formula, system, functional, remark, average bond length d_avg between surface OH and its 2 coordinating cations [Å], average q_Bader of surface OH bound to 2 cations [e]
"m-ZrO2 (010) slab in vacuum (P21/c, 6 cation layers)", 2 HF adsorbed on each surface per 27 Å² cell, r2SCAN+rVV10, not checked against measurements, 2.12, -0.65